Calculated properties

r²SCAN+rVV10 run on tetragonal polymorph of Hf₀.₅Zr₀.₅O₂ (P42/nmc), clamped to the polar phase's (001) plane at +1% biaxial strain, in its own lowest orientation, one quasi-random Hf16Zr16O64 cell finished: average Bader charge per Hf atom = 2.74 e, average Bader charge per Zr atom = 2.69 e, average Bader charge per O atom = -1.36 e
r²SCAN+rVV10 run on tetragonal polymorph of HfO₂ (P42/nmc), clamped to the polar phase's (101) plane at -2% biaxial strain, in its own lowest orientation finished: average Bader charge per Hf atom = 2.73 e, average Bader charge per O atom = -1.37 e